DFT results

DFT (r2SCAN) predicts that potassium sodium lanthanum oxide (K<sub>3</sub>NaLa<sub>4</sub>O<sub>8</sub>) (R-3m) has a net spin moment of 0.00 Bohr magnetons per atom.
DFT-LDA predicts that intermetallic SrNiRhGa<sub>2</sub> (P4/nmm) has a shear modulus μ of 35 GPa and a Young's modulus E of 95 GPa.
r²SCAN+rVV10 gives zirconium indium lead carbide (Zr<sub>2</sub>InPbC) (P-3m1) a ΔE<sub>f</sub> of -0.60 eV atom⁻¹.
DFT (r2SCAN) gives the (001) surface plane of barium titanium oxide (Ba<sub>3</sub>TiO<sub>5</sub>) (P4/nmm) a specific surface energy of 0.10 J/m^2.
DFT (r2SCAN) gives palladium gallium aluminum oxide (PdGa<sub>5</sub>Al<sub>3</sub>O<sub>14</sub>) (P1) a net spin moment of 0.00 Bohr magnetons per atom.
DFT (r2SCAN) gives bismuth oxide (Bi<sub>2</sub>O<sub>3</sub>) (Pa-3) (without spin polarization) a density of 8.49 g/cm^3 and a cohesive energy of 3.87 eV atom⁻¹. In experiments on Bi2O3 (monoclinic, P21/c), the cohesive energy is 3.573 eV per atom (0 K). In experiments on Bi2O3 (phase not stated), the density is 9.044 g/cm³ (from fused basic nitrate).
r²SCAN+rVV10 gives Ga2AlN3 (I-4m2) a shear modulus μ of 118 GPa and a Young's modulus E of 297 GPa.
DFT (r2SCAN) predicts that intermetallic Ca<sub>2</sub>PdAu (P4/mmm) has a shear modulus μ of 25 GPa and a Young's modulus E of 65 GPa.
r²SCAN+D4 gives TiO(SeO<sub>3</sub>) (Pnma) a ΔE<sub>f</sub> of -2.08 eV atom⁻¹.
DFT (r2SCAN) gives Hf2TaW3 (R-3m) a density of 16.25 g/cm^3, a formation energy ΔE<sub>cp</sub> relative to the most competing phases of -11 meV per atom, a cohesive energy of 7.57 eV atom⁻¹ and a total density of states (TDOS) at E<sub>F</sub> of 0.40 per eV per atom.
hybrid DFT (HSE06) predicts that niobium fluoride (Nb<sub>3</sub>F<sub>7</sub>) (I4/mmm) has a calculated electronic band gap of 1.71 eV.
hybrid DFT (HSE06) predicts that rubidium lutetium oxide (RbLuO<sub>2</sub>) (R-3m) has a calculated electronic band gap of 5.02 eV.